{"formula": "(110)-oriented Ag2GeSiS4 surface", "sg": "Pmn21, orthorhombic", "case": "film thickness 10.3 Å", "xc": "DFT-r2SCAN", "surface energy [J/m²]": 0.17}
{"formula": "WMo2S4Te2", "sg": "Cm, monoclinic", "xc": "rVV10", "electron effective mass [electron masses]": 0.65}
{"formula": "Cs2TaOCl5", "sg": "I4mm, tetragonal", "case": "V_{Cl}⁰ center (site 2 of 2), 36-atom host supercell, chemical potentials taken from the elemental phases", "xc": "SOGGA11", "remark": "doubtful: it includes the strain energy of another functional's geometry", "formation energy [eV]": 2.76}
{"formula": "VSn2O6", "sg": "C2/m, monoclinic", "xc": "LAK", "magnetic moment [μB per atom]": 0.11}